Simulation summary

crystal; system; method; remark; isotropic ¹⁷O hyperfine coupling a [MHz]; axial ¹⁷O hyperfine coupling b (A∥ = a + 2b) [MHz]
baddeleyite-type HfO2; Sc_Hf-Zr_Hf associate, charge 0, spin 1/2, about C1 symmetry, nucleus: O with 2 Hf at 2.14 to 2.23 Å and 1 Sc at 2.19 Å, with the most spin; r2SCAN on HSE06 geometries; in a test radical the isotropic part was over 25% off the all-electron value; -80.2; -103